r²SCAN+rVV10 run on (11-20)-oriented CoAuS2 surface in P6_3/mmc, 5.0 Å film finished: work function Φ = 5.51 eV
DFT-PBEsol run on Mg2Eu in P63/mmc, (10-10) surface, 10.8 Å film finished: work function Φ = 2.99 eV
vdW-DF2 run on Ti3Ru2 in P4/mmm, (110) surface, 8.6 Å film finished: work function Φ = 4.62 eV
WC run on SnIrCa, (100) thin film, about 11 Å thick (on the ordered crystal's own axes), with Sr for the outermost Ca finished: work function Φ = 3.03 eV
HSEsol run on Hf2Zr3C2N3 in I4/mmm, (001) surface, 11.4 Å film finished: work function Φ = 1.94 eV
r²SCAN+SOC run on (10-10)-oriented AlIrLu surface in P-62m, 12.0 Å film finished: work function Φ = 3.28 eV
DFT-PBEsol run on Ag2FeLa5, (010) thin film, about 12 Å thick (on the ordered crystal's own axes), with Ce for the outermost La finished: work function Φ = 3.13 eV
HSE06+D3(BJ) run on GeSeTe in C2/m, 2D form, 2 layers finished: work function Φ = 4.67 eV
DFT-HSE06 run on (001)-oriented VHfGe surface in P4/nmm, 7.2 Å film finished: work function Φ = 2.98 eV
DFT-PBEsol run on La2AgSi in P21/m, (010) surface, 8.8 Å film finished: work function Φ = 2.96 eV
DFT (LDA) run on In7GaSe8, neutral In vacancy (site 3 of 3) in a sheet, 32-atom cell (remark: doubtful) finished: work function Φ = 5.77 eV
vdW-DF2 run on Ti8Zn in I4/mmm, (100) surface, 8.6 Å film finished: work function Φ = 3.79 eV
r²SCAN+D3(BJ)-ATM run on (100)-oriented VTiO4 surface in Pmma, 7.6 Å film finished: work function Φ = 5.11 eV
DFT (LDA) run on (101)-oriented NiRu4Y5 surface in P4/mmm, 9.9 Å film finished: work function Φ = 3.00 eV
DFT-HSE06 run on CeSi2 in I41/amd, (110) surface, 7.1 Å film finished: work function Φ = 3.76 eV
DFT-HSE06 run on Ni2TeSe3, neutral vacancy on the nickel sublattice (next to 4 Se and 2 Te) in a sheet, 36-atom cell finished: work function Φ = 4.88 eV